Computed values

CuPd$_{3}$O$_{4}$ (space group #58) by r2SCAN+U => average volume per atom 12.1 Å3/atom
TiB12 (space group Fm-3m) by DFT (r2SCAN) => mass density 2.98 g/cm³, formation energy with respect to competing phases 159 meV/atom, cohesive energy (E$_{coh}$) 6.17 eV atom⁻¹, density of states at the Fermi energy 0.13 per eV per atom
Ba$_{4}$Cu$_{2}$Sc$_{2}$O$_{9}$ (space group #69) by Boltzmann equation in r2SCAN+U => off-diagonal share of the phonon thermal conductivity at 300 K in an r2SCAN+U BTE calculation 14.27 %, average frequency-normalised phonon broadening at 300 K from r2SCAN+U Boltzmann transport calculations 3.79 %
MgZn$_{2}$O$_{3}$ (space group #156) by DFT (r2SCAN) => magnetic moment per atom 0.00 μB/atom
Mn$_{7}$CoBi$_{4}$Sb$_{4}$ (space group #2) by DFT (r2SCAN) => computed energy band gap 0.00 eV
Zn$_{2}$CoMn$_{9}$N$_{12}$ (space group #164) by DFT (r2SCAN) => computed energy band gap 0.00 eV
MgZnS2 (space group Pna21) by hybrid DFT (HSE06) => average volume per atom 21.4 Å3/atom
manganese germanium nitride (space group #122) by DFT (r2SCAN) => formation energy -0.40 eV atom⁻¹
MgBeMn2Ga4Mo3O16 (space group P3m1), (11-20) surface by DFT (r2SCAN) => E$_{vac}$ − E$_{VBM}$ 5.02 eV
TlCuHfTe$_{3}$ (space group #62) by AMSET without the carriers' screening of phonons (r2SCAN's bands fitted to HSE06's, with spin-orbit coupling) => fraction of electron scattering due to polar phonons in the pure crystal at 600 K 97 %, best-to-worst-axis S²σ ratio at 600 K from AMSET, at the electron concentration that maximizes the best-axis S²σ 13.4, AMSET power factor at 600 K and optimal electron doping along the most favourable axis 64.1 μW/(cm K²), electrical conductivity at an electron concentration of 10¹⁹ cm⁻³ and 600 K (AMSET) 26 S/cm, μ$_{e}$ (n = 10¹⁹ cm⁻³, 600 K, AMSET) 16 cm²/Vs
Ti$_{5}$B$_{4}$C$_{3}$ (space group #65) by DFT (r2SCAN) => phonon-limited resistivity at 300 K along the most conductive direction (r2SCAN) 18.71 μΩ-cm
Ga4Sb3As (space group I-42m) by DFT (r2SCAN) => magnetic moment per atom 0.00 μB/atom